At the HISS level, Sn on Ga's site with added H near the interface of amorphous SiO2 on β-Ga2O3(-201) (site 2.6 Å deep in the β-Ga₂O₃ layer from interface 1) (remark: one site in one model; its depth differs with its charge; not checked against measurements) shows a H binding energy at fixed charge state q = +1 (free-atom reference, positive = bound) of 1.27 eV.
According to r2SCAN, a defect pair of substitutional silicon on the gallium site and substitutional oxygen on the phosphorus site (Si_Ga–O_P) in zinc-blende gallium monophosphide [F-43m, cubic] (charge 0, Cs symmetry, local vibrational mode: the 5th highest of 6, in a phonon gap) has a squared amplitude of the normalized mass-weighted eigenvector on a P atom 2.38 Å from the defect Si of 0.02.
According to optB88-vdW on rev-vdW-DF2 geometries, an ordered monolayer of the carboxylic acid C12H25NO2 (R-COOH → RCOO* + ½ H2, R = 11-aminoundecyl) on bare Ni(111) surface (surface density 4.81 molecules per nm², 1 in each cell) (remark: not checked against measurements; noisy by about 0.05 eV) has a work function of the bare surface of 5.39 eV.
According to HSE06-D3(BJ)//r²SCAN+rVV10 with a ωB97M-V cluster correction, the etch step (*Si)2(*SiH)Si(NH2) + HBr(g) → (*Si)2SiBr(NH2) + *SiH2 (HBr breaking the Si-Si dimer bond) on Si(100)-(2×1) fully covered by NH₂–Si–Si–H dimers, all oriented the same way within the row (A_cell = 1.18 nm²) (remark: r2SCAN+rVV10 missed its lab check on barriers; a higher saddle may lie on the way) has a transition-state energy relative to the separated reactants of 0.65 eV and an activation energy of the reverse reaction of 1.89 eV.
At the level of a mean-field microkinetic model on optB88-vdW//rev-vdW-DF2 (worse than guessing on published processes), thermal atomic layer deposition of Ni₂Al₃ from NiCl₂, followed by AlCl₃ and then H₂, on the Al-terminated Ni₂Al₃(10-11) surface (doses: 10 Pa for 2 s then 100 Pa for 10 s then 100 Pa for 10 s, with 5 s purges) (remark: this model missed its lab check; growth may be false or begin too cold, as the functionals may put it too far downhill; growth from the precursor alone may be false; unlimited, CVD-like growth from an endless supply of gas, off the film's composition) shows a net growth per cycle (GPC) of Al at 400 °C of 0.00 atoms/nm² and a net growth per cycle (GPC) of Ni at 400 °C of 2.6 atoms/nm².
According to r²SCAN+rVV10//rev-vdW-DF2, the reaction MoI4* → MoI3* + I* on Si-terminated Mo3Si(110) precovered with 8.9 Si per nm² (1.35 nm² cell) (remark: the same calculation in rev-vdW-DF2 missed its lab check on clean surfaces' barriers) has an activation energy from the adsorbed reactant of 0.18 eV, a transition-state level on the energy profile, with the gas-phase reactant as zero of -2.53 eV and a transition-state destabilization relative to the clean surface, both energies referenced to the gas (positive = less stable) of 0.98 eV.
At the RPBE//rev-vdW-DF2 level, the bond-breaking step N₂O* → NO* + nitrogen adatom on molybdenum (110) with a preadsorbed CH₂CHCHCH₂ density of 1.8 nm⁻² (slab cell with a surface area of 1.12 nm²) (remark: not checked against measurements; the layer rearranges into a higher form than its reference, and a lower one may exist; an adsorbed state may be short-lived; it may split as it lands; the layer rearranges into a lower form than its reference; the layer has a lower arrangement that the search missed) shows an energy of reaction with all species adsorbed separately of -2.21 eV.
According to binary-encounter-Bethe (BEB) theory on G0W0 levels//ωB97X-D3(BJ), gaseous TaF4(OH) (name: tetrafluoro(hydroxo)tantalum) (remark: not checked against measurements) has a total electron-impact ionization cross section at the peak of 10.3 Å² and an incident electron energy at maximum ionization cross section of 112 eV.
At the RPBE//rev-vdW-DF2 level, the reaction Hf(MeCp)* → Hf(cyclo[C(CH2)CHCHCHCH])* + H* on Hf/N-terminated HfN(100) (remark: the barrier may be too low, as DFT didn't follow the whole path) shows an activation energy from the adsorbed reactant of 0.98 eV.
At the r2SCAN level, vacant O site near the boundary between non-crystalline La₂O₃ and non-crystalline HfO₂ (a-HfO₂ side, 5.2 Å from interface 2, site with 3 Hf nearest neighbors, Fermi level at the valence band maximum of a-La₂O₃, O₂ molecule reference) (remark: one site in one model; not checked against measurements) shows a defect formation energy in charge state -1 of 9.90 eV and a defect formation energy in charge state -2 of 13.50 eV.
At the BEEF-vdW on rev-vdW-DF2 geometries level, an ordered monolayer of the amine C4H11N (R-NH2 → RNH2*, R = butyl) on uncoated AlN(10-10) substrate (surface density 4.32 molecules per nm², 2 in each cell) (remark: this kind of calculation missed its lab check; such changes were mostly too negative; protons moved, so the layer isn't quite the equation's product) shows a ΔWF upon coating (vacuum-level offset, band bending not included) of -0.22 eV.
At the HSE06//r²SCAN+rVV10 level, fluorinated anatase-phase TiO₂(101) with 5.2 and 5.2 nm⁻² of terminal and bridging F respectively, after replacing 0.9 nm⁻² O by 2 F each (1.16 nm² slab cell) (remark: a rebuilt layer, which a real surface needn't reach) shows a valence band edge of the top half of the slab, referenced to the vacuum level of -10.19 eV and a LUMO level of the upper half of the slab relative to vacuum of -6.22 eV.